Relaxed structures from a DFT study of HCOO adsorbed on Ir(111) precovered with 3.9 CO per nm²

They can include metastable forms and reference structures, such as a clean host or a free molecule. Learned potentials proposed many of the starting structures, and made any amorphous part.

A slab (C5HIr96O6), relaxed in rev-vdW-DF2 with the first 64 atoms held:
108
Lattice="10.9144 0 0 -5.4572 9.4522 0 0 0 27.5" pbc="T T F"
Ir 1.364 0.788 6
Ir 4.093 0.788 6
Ir 6.822 0.788 6
Ir 9.55 0.788 6
Ir 0 3.151 6
Ir 2.729 3.151 6
Ir 5.457 3.151 6
Ir 8.186 3.151 6
Ir -1.364 5.514 6
Ir 1.364 5.514 6
Ir 4.093 5.514 6
Ir 6.822 5.514 6
Ir -2.729 7.877 6
Ir 0 7.877 6
Ir 2.729 7.877 6
Ir 5.457 7.877 6
Ir 0 0 8.228
Ir 2.729 0 8.228
Ir 5.457 0 8.228
Ir 8.186 0 8.228
Ir -1.364 2.363 8.228
Ir 1.364 2.363 8.228
Ir 4.093 2.363 8.228
Ir 6.822 2.363 8.228
Ir -2.729 4.726 8.228
Ir 0 4.726 8.228
Ir 2.729 4.726 8.228
Ir 5.457 4.726 8.228
Ir -4.093 7.089 8.228
Ir -1.364 7.089 8.228
Ir 1.364 7.089 8.228
Ir 4.093 7.089 8.228
Ir 0 1.575 10.456
Ir 2.729 1.575 10.456
Ir 5.457 1.575 10.456
Ir 8.186 1.575 10.456
Ir -1.364 3.938 10.456
Ir 1.364 3.938 10.456
Ir 4.093 3.938 10.456
Ir 6.822 3.938 10.456
Ir -2.729 6.301 10.456
Ir 0 6.301 10.456
Ir 2.729 6.301 10.456
Ir 5.457 6.301 10.456
Ir -4.093 8.665 10.456
Ir -1.364 8.665 10.456
Ir 1.364 8.665 10.456
Ir 4.093 8.665 10.456
Ir 1.364 0.788 12.684
Ir 4.093 0.788 12.684
Ir 6.822 0.788 12.684
Ir 9.55 0.788 12.684
Ir 0 3.151 12.684
Ir 2.729 3.151 12.684
Ir 5.457 3.151 12.684
Ir 8.186 3.151 12.684
Ir -1.364 5.514 12.684
Ir 1.364 5.514 12.684
Ir 4.093 5.514 12.684
Ir 6.822 5.514 12.684
Ir -2.729 7.877 12.684
Ir 0 7.877 12.684
Ir 2.729 7.877 12.684
Ir 5.457 7.877 12.684
Ir 0.019 0.009 14.925
Ir 1.355 2.348 14.902
Ir 4.112 2.348 14.919
Ir -1.355 2.359 14.891
Ir 6.821 2.37 14.924
Ir 0.006 4.733 14.894
Ir 2.731 4.719 14.889
Ir 5.48 4.72 14.902
Ir 8.186 4.718 14.898
Ir -4.085 7.093 14.899
Ir -1.354 7.08 14.895
Ir 1.354 7.093 14.929
Ir 4.102 7.094 14.896
Ir -2.741 9.44 14.901
Ir 0.003 9.443 14.911
Ir 2.729 9.449 14.912
Ir 8.221 1.571 17.045
Ir -1.353 3.943 17.044
Ir -2.716 6.288 17.048
Ir -1.375 8.656 17.049
Ir 2.748 1.582 17.058
Ir 5.45 1.563 17.124
Ir 1.403 3.936 17.054
Ir 4.082 3.941 17.068
Ir 2.764 6.284 17.068
Ir 5.44 6.299 17.058
Ir 4.092 8.643 17.061
Ir 1.384 8.669 17.118
Ir 0.003 1.599 17.305
Ir 6.831 3.945 17.293
Ir 0.013 6.287 17.297
Ir -4.072 8.635 17.306
C -0.1 1.749 19.14
C 6.89 4.016 19.136
C -0.035 6.21 19.139
C -3.967 8.48 19.14
O 5.542 1.349 19.226
O 1.316 8.879 19.225
C 6.156 0.386 19.778
O -0.171 1.842 20.291
O 6.939 4.065 20.29
O -0.071 6.157 20.293
O -3.896 8.379 20.29
H 6.156 0.386 20.883

A slab (C5HIr96O6), relaxed in rev-vdW-DF2 with the first 64 atoms held:
108
Lattice="10.9144 0 0 -5.4572 9.4522 0 0 0 27.5" pbc="T T F"
Ir 1.364 0.788 6
Ir 4.093 0.788 6
Ir 6.822 0.788 6
Ir 9.55 0.788 6
Ir 0 3.151 6
Ir 2.729 3.151 6
Ir 5.457 3.151 6
Ir 8.186 3.151 6
Ir -1.364 5.514 6
Ir 1.364 5.514 6
Ir 4.093 5.514 6
Ir 6.822 5.514 6
Ir -2.729 7.877 6
Ir 0 7.877 6
Ir 2.729 7.877 6
Ir 5.457 7.877 6
Ir 0 0 8.228
Ir 2.729 0 8.228
Ir 5.457 0 8.228
Ir 8.186 0 8.228
Ir -1.364 2.363 8.228
Ir 1.364 2.363 8.228
Ir 4.093 2.363 8.228
Ir 6.822 2.363 8.228
Ir -2.729 4.726 8.228
Ir 0 4.726 8.228
Ir 2.729 4.726 8.228
Ir 5.457 4.726 8.228
Ir -4.093 7.089 8.228
Ir -1.364 7.089 8.228
Ir 1.364 7.089 8.228
Ir 4.093 7.089 8.228
Ir 0 1.575 10.456
Ir 2.729 1.575 10.456
Ir 5.457 1.575 10.456
Ir 8.186 1.575 10.456
Ir -1.364 3.938 10.456
Ir 1.364 3.938 10.456
Ir 4.093 3.938 10.456
Ir 6.822 3.938 10.456
Ir -2.729 6.301 10.456
Ir 0 6.301 10.456
Ir 2.729 6.301 10.456
Ir 5.457 6.301 10.456
Ir -4.093 8.665 10.456
Ir -1.364 8.665 10.456
Ir 1.364 8.665 10.456
Ir 4.093 8.665 10.456
Ir 1.364 0.788 12.684
Ir 4.093 0.788 12.684
Ir 6.822 0.788 12.684
Ir 9.55 0.788 12.684
Ir 0 3.151 12.684
Ir 2.729 3.151 12.684
Ir 5.457 3.151 12.684
Ir 8.186 3.151 12.684
Ir -1.364 5.514 12.684
Ir 1.364 5.514 12.684
Ir 4.093 5.514 12.684
Ir 6.822 5.514 12.684
Ir -2.729 7.877 12.684
Ir 0 7.877 12.684
Ir 2.729 7.877 12.684
Ir 5.457 7.877 12.684
Ir 5.459 0.011 14.898
Ir 8.204 0.001 14.896
Ir 10.907 0 14.937
Ir -1.354 2.347 14.906
Ir 1.363 2.35 14.902
Ir 4.106 2.366 14.932
Ir 6.822 2.352 14.909
Ir -2.727 4.736 14.903
Ir -0.004 4.717 14.878
Ir 2.748 4.713 14.907
Ir 5.47 4.723 14.915
Ir -1.375 7.085 14.895
Ir 1.369 7.096 14.886
Ir 4.117 7.096 14.918
Ir 6.816 7.082 14.935
Ir -2.732 9.446 14.883
Ir 2.691 6.298 17.04
Ir 2.74 1.554 17.063
Ir 8.195 1.583 17.062
Ir -1.344 3.939 17.058
Ir 4.082 3.944 17.12
Ir 6.866 3.913 17.051
Ir 1.359 3.958 17.059
Ir 0.028 6.292 17.056
Ir 5.464 6.277 17.122
Ir 1.355 8.637 17.055
Ir -4.052 8.67 17.072
Ir -1.36 8.663 17.06
Ir 0.033 1.593 17.301
Ir 5.473 1.555 17.299
Ir -2.696 6.299 17.302
Ir 4.074 8.654 17.292
C 5.529 1.486 19.14
C 0.138 1.756 19.136
C -2.61 6.296 19.143
C 3.903 8.599 19.128
O 4.147 4.133 19.227
O 5.349 6.07 19.227
C 4.748 5.101 19.781
O 5.573 1.44 20.295
O 0.211 1.859 20.285
O -2.544 6.292 20.297
O 3.782 8.572 20.278
H 4.744 5.105 20.886

A slab (C5HIr96O6), relaxed in rev-vdW-DF2 with the first 64 atoms held:
108
Lattice="10.9144 0 0 -5.4572 9.4522 0 0 0 27.5" pbc="T T F"
Ir 1.364 0.788 6
Ir 4.093 0.788 6
Ir 6.822 0.788 6
Ir 9.55 0.788 6
Ir 0 3.151 6
Ir 2.729 3.151 6
Ir 5.457 3.151 6
Ir 8.186 3.151 6
Ir -1.364 5.514 6
Ir 1.364 5.514 6
Ir 4.093 5.514 6
Ir 6.822 5.514 6
Ir -2.729 7.877 6
Ir 0 7.877 6
Ir 2.729 7.877 6
Ir 5.457 7.877 6
Ir 0 0 8.228
Ir 2.729 0 8.228
Ir 5.457 0 8.228
Ir 8.186 0 8.228
Ir -1.364 2.363 8.228
Ir 1.364 2.363 8.228
Ir 4.093 2.363 8.228
Ir 6.822 2.363 8.228
Ir -2.729 4.726 8.228
Ir 0 4.726 8.228
Ir 2.729 4.726 8.228
Ir 5.457 4.726 8.228
Ir -4.093 7.089 8.228
Ir -1.364 7.089 8.228
Ir 1.364 7.089 8.228
Ir 4.093 7.089 8.228
Ir 0 1.575 10.456
Ir 2.729 1.575 10.456
Ir 5.457 1.575 10.456
Ir 8.186 1.575 10.456
Ir -1.364 3.938 10.456
Ir 1.364 3.938 10.456
Ir 4.093 3.938 10.456
Ir 6.822 3.938 10.456
Ir -2.729 6.301 10.456
Ir 0 6.301 10.456
Ir 2.729 6.301 10.456
Ir 5.457 6.301 10.456
Ir -4.093 8.665 10.456
Ir -1.364 8.665 10.456
Ir 1.364 8.665 10.456
Ir 4.093 8.665 10.456
Ir 1.364 0.788 12.684
Ir 4.093 0.788 12.684
Ir 6.822 0.788 12.684
Ir 9.55 0.788 12.684
Ir 0 3.151 12.684
Ir 2.729 3.151 12.684
Ir 5.457 3.151 12.684
Ir 8.186 3.151 12.684
Ir -1.364 5.514 12.684
Ir 1.364 5.514 12.684
Ir 4.093 5.514 12.684
Ir 6.822 5.514 12.684
Ir -2.729 7.877 12.684
Ir 0 7.877 12.684
Ir 2.729 7.877 12.684
Ir 5.457 7.877 12.684
Ir 2.73 0.015 14.898
Ir 5.458 0.002 14.913
Ir -1.355 2.377 14.894
Ir 1.383 2.366 14.896
Ir 4.099 2.356 14.936
Ir 6.817 2.363 14.905
Ir -2.72 4.717 14.897
Ir 0.003 4.715 14.897
Ir 2.738 4.731 14.901
Ir 5.457 4.739 14.911
Ir -1.36 7.087 14.89
Ir 1.376 7.092 14.923
Ir 4.092 7.067 14.936
Ir 6.814 7.08 14.9
Ir 2.727 9.434 14.907
Ir 5.459 9.443 14.889
Ir 8.226 1.575 17.037
Ir 0.006 1.553 17.058
Ir 5.487 1.575 17.126
Ir 1.373 3.93 17.052
Ir 4.109 3.931 17.063
Ir 6.833 3.922 17.057
Ir -2.7 6.308 17.056
Ir -0.02 6.303 17.051
Ir -1.383 8.627 17.051
Ir -4.089 8.666 17.056
Ir 1.364 8.677 17.127
Ir 4.117 8.69 17.066
Ir 2.725 1.565 17.305
Ir -1.353 3.935 17.315
Ir 2.715 6.287 17.294
Ir 5.498 6.296 17.307
C 2.651 1.572 19.146
C 2.569 6.186 19.132
C 5.699 6.293 19.14
O 5.639 1.42 19.229
C -1.351 3.918 19.156
O 1.271 8.869 19.23
C 6.187 0.421 19.783
O 2.598 1.574 20.302
O -1.351 3.904 20.313
O 2.483 6.11 20.282
O 5.832 6.294 20.29
H 6.2 0.428 20.887

A slab (C5HIr96O6), relaxed in rev-vdW-DF2 with the first 64 atoms held:
108
Lattice="10.9144 0 0 -5.4572 9.4522 0 0 0 27.5" pbc="T T F"
Ir 1.364 0.788 6
Ir 4.093 0.788 6
Ir 6.822 0.788 6
Ir 9.55 0.788 6
Ir 0 3.151 6
Ir 2.729 3.151 6
Ir 5.457 3.151 6
Ir 8.186 3.151 6
Ir -1.364 5.514 6
Ir 1.364 5.514 6
Ir 4.093 5.514 6
Ir 6.822 5.514 6
Ir -2.729 7.877 6
Ir 0 7.877 6
Ir 2.729 7.877 6
Ir 5.457 7.877 6
Ir 0 0 8.228
Ir 2.729 0 8.228
Ir 5.457 0 8.228
Ir 8.186 0 8.228
Ir -1.364 2.363 8.228
Ir 1.364 2.363 8.228
Ir 4.093 2.363 8.228
Ir 6.822 2.363 8.228
Ir -2.729 4.726 8.228
Ir 0 4.726 8.228
Ir 2.729 4.726 8.228
Ir 5.457 4.726 8.228
Ir -4.093 7.089 8.228
Ir -1.364 7.089 8.228
Ir 1.364 7.089 8.228
Ir 4.093 7.089 8.228
Ir 0 1.575 10.456
Ir 2.729 1.575 10.456
Ir 5.457 1.575 10.456
Ir 8.186 1.575 10.456
Ir -1.364 3.938 10.456
Ir 1.364 3.938 10.456
Ir 4.093 3.938 10.456
Ir 6.822 3.938 10.456
Ir -2.729 6.301 10.456
Ir 0 6.301 10.456
Ir 2.729 6.301 10.456
Ir 5.457 6.301 10.456
Ir -4.093 8.665 10.456
Ir -1.364 8.665 10.456
Ir 1.364 8.665 10.456
Ir 4.093 8.665 10.456
Ir 1.364 0.788 12.684
Ir 4.093 0.788 12.684
Ir 6.822 0.788 12.684
Ir 9.55 0.788 12.684
Ir 0 3.151 12.684
Ir 2.729 3.151 12.684
Ir 5.457 3.151 12.684
Ir 8.186 3.151 12.684
Ir -1.364 5.514 12.684
Ir 1.364 5.514 12.684
Ir 4.093 5.514 12.684
Ir 6.822 5.514 12.684
Ir -2.729 7.877 12.684
Ir 0 7.877 12.684
Ir 2.729 7.877 12.684
Ir 5.457 7.877 12.684
Ir 2.717 -0.001 14.892
Ir 5.465 0.003 14.908
Ir 9.555 2.349 14.879
Ir 1.369 2.368 14.9
Ir 4.113 2.354 14.915
Ir 6.822 2.371 14.93
Ir 0.017 4.716 14.897
Ir 2.729 4.72 14.908
Ir 5.472 4.729 14.911
Ir 8.18 4.718 14.901
Ir -4.096 7.102 14.906
Ir -1.365 7.078 14.879
Ir 1.381 7.101 14.91
Ir 4.105 7.102 14.914
Ir -5.449 9.44 14.923
Ir 2.733 9.446 14.923
Ir -1.363 8.63 17.034
Ir -0.002 1.591 17.064
Ir 2.742 1.57 17.053
Ir 5.448 1.564 17.123
Ir 8.235 1.591 17.055
Ir -1.346 3.929 17.059
Ir 4.102 3.936 17.065
Ir -2.696 6.288 17.056
Ir -0.004 6.298 17.054
Ir 2.736 6.287 17.061
Ir 5.459 6.284 17.065
Ir 1.345 8.647 17.122
Ir 1.375 3.932 17.309
Ir 6.842 3.94 17.299
Ir -4.047 8.653 17.305
Ir 4.092 8.655 17.298
C 6.883 4.016 19.141
C -3.8 8.664 19.132
C 4.05 8.653 19.14
O 5.515 1.351 19.226
C 1.384 3.925 19.152
O 1.169 8.811 19.225
C 6.056 0.347 19.778
O 1.389 3.917 20.308
O 6.919 4.069 20.295
O -3.626 8.673 20.276
O 4.039 8.657 20.296
H 6.029 0.331 20.882

A slab (C4Ir96O4), relaxed in rev-vdW-DF2 with the first 64 atoms held:
104
Lattice="10.9144 0 0 -5.4572 9.4522 0 0 0 27.5" pbc="T T F"
Ir 1.364 0.788 6
Ir 4.093 0.788 6
Ir 6.822 0.788 6
Ir 9.55 0.788 6
Ir 0 3.151 6
Ir 2.729 3.151 6
Ir 5.457 3.151 6
Ir 8.186 3.151 6
Ir -1.364 5.514 6
Ir 1.364 5.514 6
Ir 4.093 5.514 6
Ir 6.822 5.514 6
Ir -2.729 7.877 6
Ir 0 7.877 6
Ir 2.729 7.877 6
Ir 5.457 7.877 6
Ir 0 0 8.228
Ir 2.729 0 8.228
Ir 5.457 0 8.228
Ir 8.186 0 8.228
Ir -1.364 2.363 8.228
Ir 1.364 2.363 8.228
Ir 4.093 2.363 8.228
Ir 6.822 2.363 8.228
Ir -2.729 4.726 8.228
Ir 0 4.726 8.228
Ir 2.729 4.726 8.228
Ir 5.457 4.726 8.228
Ir -4.093 7.089 8.228
Ir -1.364 7.089 8.228
Ir 1.364 7.089 8.228
Ir 4.093 7.089 8.228
Ir 0 1.575 10.456
Ir 2.729 1.575 10.456
Ir 5.457 1.575 10.456
Ir 8.186 1.575 10.456
Ir -1.364 3.938 10.456
Ir 1.364 3.938 10.456
Ir 4.093 3.938 10.456
Ir 6.822 3.938 10.456
Ir -2.729 6.301 10.456
Ir 0 6.301 10.456
Ir 2.729 6.301 10.456
Ir 5.457 6.301 10.456
Ir -4.093 8.665 10.456
Ir -1.364 8.665 10.456
Ir 1.364 8.665 10.456
Ir 4.093 8.665 10.456
Ir 1.364 0.788 12.684
Ir 4.093 0.788 12.684
Ir 6.822 0.788 12.684
Ir 9.55 0.788 12.684
Ir 0 3.151 12.684
Ir 2.729 3.151 12.684
Ir 5.457 3.151 12.684
Ir 8.186 3.151 12.684
Ir -1.364 5.514 12.684
Ir 1.364 5.514 12.684
Ir 4.093 5.514 12.684
Ir 6.822 5.514 12.684
Ir -2.729 7.877 12.684
Ir 0 7.877 12.684
Ir 2.729 7.877 12.684
Ir 5.457 7.877 12.684
Ir 2.728 0.013 14.906
Ir -1.354 2.378 14.906
Ir 1.378 2.364 14.905
Ir 4.083 2.365 14.909
Ir 6.823 2.371 14.892
Ir -2.719 4.718 14.905
Ir 0.001 4.712 14.906
Ir 2.737 4.734 14.911
Ir 5.457 4.74 14.914
Ir -1.365 7.085 14.899
Ir 1.376 7.076 14.9
Ir 4.095 7.067 14.933
Ir 6.817 7.081 14.906
Ir -5.452 9.445 14.895
Ir 2.741 9.442 14.892
Ir 0 9.451 14.887
Ir 0.003 1.549 17.068
Ir 5.489 1.561 17.065
Ir 8.186 1.554 17.061
Ir 1.375 3.927 17.06
Ir 4.112 3.917 17.067
Ir 6.824 3.901 17.067
Ir -2.697 6.316 17.06
Ir -0.012 6.311 17.055
Ir -1.339 8.649 17.066
Ir -4.087 8.665 17.063
Ir 1.362 8.685 17.069
Ir 4.097 8.692 17.067
Ir 2.742 1.562 17.312
Ir -1.359 3.929 17.312
Ir 2.707 6.299 17.297
Ir 5.499 6.293 17.299
C 2.537 6.285 19.136
C 5.682 6.287 19.137
C 2.741 1.571 19.156
C -1.347 3.928 19.157
O 2.741 1.576 20.312
O -1.337 3.927 20.312
O 2.428 6.278 20.287
O 5.8 6.283 20.286
